Calculated properties

According to DFT-r2SCAN, the Al(Sn)–Ta(Sn) pair in rutile SnO₂ (charge 0) (remark: such values missed their lab check, which had only other elements) has an initial-state shift in Sn 3d core-electron binding energy (ΔCEBE) from its perfect-crystal value, for a single atom 4.7 Å from the defect center of -0.09 eV and an initial-state shift in Sn 3d core-electron binding energy (ΔCEBE) from its perfect-crystal value, for a single atom 4.9 Å from the defect center of 0.18 eV.